Calculated properties

HSE03 gives theta-TaN (P-6m2) (-3.6% biaxial strain in the (10-10) plane, other dimensions held) an energy relative to the unstrained cell of 90.87 meV/atom and a mean in-plane stress, positive in tension of -41.20 GPa.

AM05 gives TiSi2-type RuAl$_{2}$ (uniaxial strain ε = +1.2% along [010]) an energy relative to the unstrained cell of 1.883 meV/atom and a uniaxial stress, positive in tension of 3.654 GPa.